Formula; Space group; Case; Theory; Remark; Result
amorphous SiO2 grafted with 4.1 Si-CH3 per nm²; -; one impact of a neutral 50 eV Ar atom, incident along the normal, on a line that passes 0.98 Å from H 1.2 Å above the top and 1.54 Å from H 1.4 Å above the top, slab at 0 K, at the moment of the greatest force on the projectile; r2SCAN molecular dynamics; "one trajectory, not a mean; a learned potential made the glass"; "force experienced by the projectile 13.7 eV/Å; distance r from the incident particle to the nearest Si atom 1.82 Å"
the reaction Ru(cymene)(tmm)* → Ru(cyclo[C(CH(CH3)2)CHCHC(CH2)CHCH])(tmm)* + H* on Ru(0001) precovered with 7.5 NH per nm²; -; 1.59 nm² cell, cymene: p-cymene, tmm: trimethylenemethane; optB88-vdW//rev-vdW-DF2; "the same calculation in rev-vdW-DF2 missed its lab check on clean surfaces' barriers; the layer has a lower arrangement that the search missed; any barrier to entering the layer is left out"; ETS − E(gas-phase reactant) -0.16 eV
gas-phase dissociative ionization e⁻ + PdH(hfac) → PdH⁺ + hfac + 2 e⁻; -; hfac: hexafluoroacetylacetonato; r2SCAN-D4//ωB97X-D3(BJ); not checked against measurements; thermochemical reaction threshold ΔE(0 K) 11.90 eV
GaN(10-10) + 12.2 H/nm² (adsorbed on the bare surface); -; cell area 0.99 nm²; r2SCAN+rVV10; -; "q_Ga from Bader analysis before modification, averaged over surface Ga that will bond to 1 added H 1.55 e; mean Bader charge of surface Ga bonded to 1 added H, after modification 1.51 e; initial mean bond distance to back-bonded N neighbours, intact bonds, for surface Ga that takes up 1 added H 1.867 Å; mean bond distance from surface Ga carrying 1 added H to its back-bonded N neighbours, intact bonds, after modification 1.964 Å"
hydroxylated monoclinic HfO2(001) (7.6 bridging OH per nm²) with adsorbed NO; -; adsorbed without dissociation, 0.95/nm²; r2SCAN+rVV10; not checked against measurements; E_ads (negative for stable adsorption) -0.51 eV
Ru2Al3 intermetallic; I4/mmm; one B atom captured by the Ru monovacancy; r²SCAN; not checked against measurements; "common logarithm of the vacancy content per matrix atom that puts half of the B in B–vacancy complexes at 100 °C -18.6; common logarithm of the vacancy content per matrix atom that puts half of the B in B–vacancy complexes at 400 °C -10.6; common logarithm of the vacancy content per matrix atom that puts half of the B in B–vacancy complexes at 800 °C -6.9"
polar Pca2₁ ZrO2 with cation-site La and anion-site Cl fractions of 6.25% and 3.12% respectively; -; 0 GPa, one Zr30La2O62Cl2 quasirandom supercell, spatially uniform +P to −P switching, cross-plane oxygen motion through Pbcm; HSE06 on r2SCAN+rVV10 geometries; not checked against measurements; polarization reversal barrier 130.2 meV per formula unit
free-standing (111) slab of polar orthorhombic (Pca21) ZrO2 with 5 cation layers; -; top and bottom surfaces each losing 4 O per 46 Å² cell and gaining 2 F per O lost, polar direction c; r2SCAN on r2SCAN+rVV10 geometries; "not checked against measurements; includes the effect of the field from its faces' net charge"; "area-normalized excess energy ΔE/2A (average of both faces, relative to the crystal and free HF and H2O at 0 K) -1.216 J/m2; E − E_ref (ref.: bulk monoclinic P21/c with isolated HF and H2O at 0 K) -297.2 meV per cation"
I-modified Cu(111) (6.1 I nm⁻² added to the bare surface); -; recoil ejection of I from the surface, individual trajectory of iodine recoiling perpendicularly outward from the very top of the slab, initial kinetic energy 3.1 eV, 3 I–Cu bonds to the surface, 0 K, 0.66 nm² cell; r2SCAN molecular dynamics; may be off, as the trajectory didn't conserve energy well; "restoring force on I at 24.77 fs 1.44 eV/Å; restoring force on I at 53.92 fs 1.30 eV/Å; restoring force on I at 88.52 fs 1.03 eV/Å; restoring force on I at 124.4 fs 0.75 eV/Å; restoring force on I at 178.2 fs 0.45 eV/Å; restoring force on I at 237.99 fs 0.25 eV/Å"
SiHCl3* dissociation into SiHCl2* and Cl* on the Si-terminated (112) surface of tetragonal MoSi2 with 19.4 preadsorbed Mo atoms per nm²; -; A = 1.24 nm²; r2SCAN+rVV10//rev-vdW-DF2; "the same calculation in rev-vdW-DF2 missed its lab check on clean surfaces' barriers; the surface itself rearranges; the layer rearranges into a lower form than its reference; a pose with a barely broken bond is lower; an adsorbed state may be short-lived; no saddle was found on the path; further bonds break past the saddle"; peak energy of the proposed pathway relative to the adsorbed products at infinite separation 3.90 eV
bare Rh(111); -; ordered monolayer of the phosphonic acid C6H2F5O3P (R-PO(OH)2 → RPO3H* + ½ H2, R = pentafluorophenyl), 3.22 molecules per nm², 2 per cell; optB88-vdW on rev-vdW-DF2 geometries; not checked against measurements; per-molecule reaction energy ΔEr (from the uncoated surface and gaseous reactant, ΔEr < 0 favorable) -2.09 eV
amorphous phase of In-Ga-Zn-O with 1:1:2 cation stoichiometry; -; "In atom (neighbours O at 2.11, 2.12, 2.14, 2.18, 2.19 and 2.30 Å; nearest metal In at 3.08 Å), non-defective cell, melt-quench realization 7"; HSE06 ΔSCF on r2SCAN geometries; "not checked against measurements; a learned potential made the glass"; In 3d core-level shift (CLS) from the mean In binding energy in the pristine film -0.48 eV
NH2/NH-terminated a-Si3N4 (4.3 NH2 nm⁻², 4.3 NH nm⁻²); -; "etch step (*N)2Si(OH)2 + H2O(g) + H2O(g) → (*N)Si(OH)3 + *NH + H2O(g) (H2O breaking the Si-N back bond, with a second H2O as the proton's relay; once the site has reacted with 1 H2O), Si center, neighbors before reaction O (1.65 Å), O (1.66 Å), N (1.74 Å) and N (1.74 Å), scission of the 1.74 Å bond, 1.16 nm² cell"; transition-state theory on rev-vdW-DF2//r2SCAN+rVV10; "r2SCAN+rVV10 missed its lab check on barriers; its edge-sharing tetrahedra may be unusually reactive; one patch of a glass that a learned potential made; one site of one small amorphous model; the surface is metastable, as it has a lower form"; "log10 of the rate constant in s⁻¹ for reaction from the adsorbed state at 25 °C -10.2; log10 of the rate constant in s⁻¹ for reaction from the adsorbed state at 250 °C -0.2; log10 of the rate constant in s⁻¹ for reaction from the adsorbed state at 600 °C 5.1"
a 6-atom Co cluster on monolayer MoTe2; -; lowest form found, unreacted with the surface; PBEsol; "the same calculation in r2SCAN+rVV10 missed its lab check; an atom lies within the surface; includes the cost of raising sunken adatoms to the surface; a larger cell may hold a lower, longer shape; rests on an intact structure that is metastable against reacting with the surface"; "Eb = [n E_adatom/slab − E_cluster/slab − (n − 1) E_slab]/n -0.63 eV; single-atom removal energy, referenced to an isolated adatom on the surface -0.47 eV"
HfSiO4; I41/amd; B on Si's site next to Ti on Hf's site, in its lowest form at each charge; r²SCAN; "the pair may not be bound; the supercell may bias an open shell's anisotropy; not checked against measurements"; "lowest principal value of the elastic dipole tensor for q = -3, EF = E_VBM (positive = expansive) -0.1 eV; intermediate principal double-force moment of the defect (elastic dipole, positive = expansive), charge -3, Fermi level at the top of the valence band 0.8 eV; most positive principal value of the elastic dipole tensor for charge state -3, Fermi level pinned at the VBM (positive for an expansive defect) 5.6 eV"
amorphous In-Ga oxide (In:Ga = 1:2); -; 24 In atoms, defect-free, quenched sample 4; r2SCAN with semicore states; "such values missed their lab check, which had only other elements; a learned potential made the glass"; "mean absolute ¹¹⁵In quadrupolar coupling constant C_Q over all sites 224 MHz; site-averaged magnitude of the ¹¹⁵In NMR quadrupolar coupling C_Q (10 sites with 5 O in the first coordination shell) 234 MHz; site-averaged magnitude of the ¹¹⁵In NMR quadrupolar coupling C_Q (13 sites with 6 O in the first coordination shell) 216 MHz"
amorphous In-Ga-Zn oxide (In:Ga:Zn = 2:3:1); -; "Ga atom (bonded to 4 O; 3.58 Å from the defect) at interstitial H (charge -1; as a hydroxyl; nearest metals Ga at 2.4 Å, Ga at 2.8 Å, Zn at 2.8 Å, In at 2.9 Å and In at 3.1 Å)"; r²SCAN; "such values missed their lab check; a learned potential made the glass; it may ionize in a larger cell; metals trap two of the electrons, and in HSE06 such forms are almost never as stable as charge +1; includes a lasting rearrangement of the glass"; "⁷¹Ga quadrupolar coupling constant C_Q -12.8 MHz; asymmetry parameter η of the electric field gradient tensor 0.70"
ReCl5 + Si2H6 → Re(SiH3)Cl4 + SiH3Cl (silylation, gas phase); -; -; ωB97M-V//ωB97X-D3(BJ) (ωB97X-V for some structures); "not checked against measurements; a lower saddle may exist; part of the path wasn't followed, so the barrier may be higher; strong spin-orbit coupling is left out"; enthalpy of activation at 298 K from the separated reactants, triplet pathway 84.6 kJ/mol
a-InGaZnO4 obtained at a quenching rate of 3 K ps⁻¹; -; "Ga atom (bonded to 4 O; to 5 O without the defect; 2.27 Å from the defect) at an O vacancy with one H 3.4 Å away (charge -1; as H on metal; the missing O was bonded to 2 Ga and 2 Zn; the metals nearest to the vacant site are Zn at 1.3 Å, Zn at 1.6 Å, Ga at 2.3 Å, In at 2.8 Å and Ga at 3.2 Å)"; r²SCAN; "such values missed their lab check; a learned potential made the glass; it may ionize in a larger cell; metals trap two of the electrons, and in HSE06 such forms are almost never as stable as charge +1"; "⁷¹Ga quadrupolar coupling constant C_Q 19.7 MHz; asymmetry parameter η of the electric field gradient tensor 0.36"
reaction AlCpI* → Al(Cp)* + I* on Al-terminated Ni2Al3(10-11); -; -; RPBE//rev-vdW-DF2; -; activation energy from the adsorbed reactant 0.07 eV
clean rutile-TiO2(110) slab; -; "surface Ti atom (bonded to 5 O, and to Cl of the adsorbate; 1.3 Å below the adsorbate-free surface's top heavy atom; one of 3 alike) beside the adsorbed product of the step TiCl4 → TiCl3* + Cl*, θ = 0.87 nm⁻²"; r2SCAN on r2SCAN+rVV10 geometries; "the product may have lower forms; less sure, as electrons probably drifted into a level that the hole pulls down"; Bader charge on Ti in the core-hole state, including the charge of the hole 2.08 e
Pt; Fm-3m; interstitial bromine atom, ground-state configuration, Br adjacent to 4 Pt, Br2 gas as the Br reservoir; PBEsol on rescaled r2SCAN geometries; "not checked against measurements; run without spin, though r2SCAN would give the crystal moments; the small cell strains the interstitial, raising its energy"; "heat of solution without zero-point correction 6.88 eV; zero-point-corrected dissolution energy (zero-point term from r²SCAN) 6.92 eV"
4H-SiC; -; platinum on the silicon site, 4H, charge state +1, S = 1/2, hexagonal Si site, approximately Cs symmetry; r2SCAN on HSE06 geometries; -; "total spin population on the C atoms 0.57 electrons; total spin population on the Pt atoms 0.30 electrons; total spin population on the Si atoms 0.13 electrons"
In-Zn-O in the amorphous phase (In:Zn at. ratio 2:1); -; "H atom (of a hydroxyl; nearest O at 1.000 and 2.70 Å; its O has Zn at 2.03 Å (which has 4 O), In at 2.17 Å (6 O), In at 2.40 Å (6 O); H at 1.49 Å) at two interstitial H from a split H2 (charge 0; as one H on metal and a hydroxyl; the metals nearest to either H are Zn at 1.6 Å, Zn at 2.4 Å, In at 2.5 Å, Zn at 2.6 Å and In at 2.7 Å)"; LAK on r2SCAN geometries; "such values missed their lab check, which had only other elements; a learned potential made the glass"; "²H C_Q 0.199 MHz; asymmetry parameter η of the electric field gradient tensor 0.04"
initially bare NbN(100), after replacing 2.6 N per nm² by 3 F each; -; 0.78 nm² cell; r2SCAN+rVV10; from a provisional projection; "mean ICOHP per F–Nb bond, added F with 1 Nb neighbours -6.60 eV; average F–Nb ICOBI of added F atoms coordinated to 1 Nb 0.82"
bare tetragonal W2N(001), of the β-Mo2N type; -; ordered monolayer of the amine C18H39N (R-NH2 → RNH2*, R = octadecyl), 5.46 molecules per nm², 1 per cell; rev-vdW-DF2; "this kind of calculation missed its lab check; such tilts were far too large"; chain tilt angle from the surface normal 23 degrees
A-type La2O3; -; complex formed by zirconium on the lanthanum site and a native oxygen interstitial, charge 0, spin 1/2, about Cs symmetry, nucleus: La with 7 O at 2.33 to 2.91 Å, 5.29 Å from the atom with the most spin; PBEsol on HSE06 geometries; "this charge is never the stable one; the isotropic part lacks core polarization"; "isotropic part of the ¹³⁹La hyperfine tensor -4.79 MHz; axial component T of the ¹³⁹La A-tensor (A∥ = a_iso + 2T) 0.32 MHz"
bare TiSi2 (001) substrate (C54 phase); -; "surface Ti atom (bonded to 8 Si, and to N and Zr of the adsorbate; 0.2 Å above the adsorbate-free surface's top heavy atom) beside reacted ZrCp(NMe2)3 (split into C9H17N2Zr (on Si and Ti) and C2H6N (on Ti)), θ = 0.64 nm⁻²"; RPBE ΔSCF on r2SCAN+rVV10 geometries; "its lab check passed, but had no case like this; the thin slab distorts; the surface is metastable, as it has a lower form; its calibration, in a metal, may not carry over; other products may be lower"; BE(Ti 2p3/2) relative to the Fermi edge with single-line experimental calibration 454.25 eV
reaction SiH3CH3* → CH3* + SiH3* on Si-terminated CoSi2(111) precovered with 4.0 (Cp) per nm²; -; A = 1.49 nm²; optB88-vdW//rev-vdW-DF2; "the same calculation in rev-vdW-DF2 missed its lab check on clean surfaces' barriers; the layer has a lower arrangement that the search missed; the barrier may be too high, as the path starts above the reactants' lowest state; a structure isn't fully relaxed; the barrier may be too low, as DFT didn't follow the whole path"; "activation energy from the adsorbed reactant 2.72 eV; ETS − E(gas-phase reactant) 2.25 eV"
free-standing (100) slab of nonpolar orthorhombic (Pbcn) Hf0.5Zr0.5O2 with 8 cation layers; -; indices defined for lattice constants 4.9, 5.7, 5.2 Å, hafnium and zirconium occupying alternate planes, nothing adsorbed; LDA on r2SCAN+rVV10 geometries; "not checked against measurements; it may have no barrier to the lower form; only metastable"; "surface formation energy (mean of both faces) 2.06 J/m2; energy with respect to the bulk monoclinic (P21/c) phase 670.8 meV per cation; absolute electrostatic potential energy difference between the vacuum regions on either side of the slab 0.00 eV"
vanadium nitride VN; P-6m2; silicon impurity atoms dissolved, chemical potentials bounded by the elemental phases or spontaneous vacancy formation, competing compounds not considered; optB86b-vdW on r2SCAN geometries; not checked against measurements; "Q_int (equilibrium, V-rich, from the most stable site) 6.63 eV; Q_int (equilibrium, N-rich, from the most stable site) 9.37 eV"
rutile GeO2; P4_2/mnm; chromium on the germanium site, lowest-energy configuration for each charge state; r²SCAN; "the supercell may bias an open shell's anisotropy; not checked against measurements"; "dE_f/dε_∥ ((001) biaxial strain, tension positive, charge state -1, EF = E_VBM) -46 meV/%; first derivative of the defect formation energy with respect to tensile strain, [100] uniaxial stress, q = -1, Fermi level pinned at the top of the valence band -12 meV/%"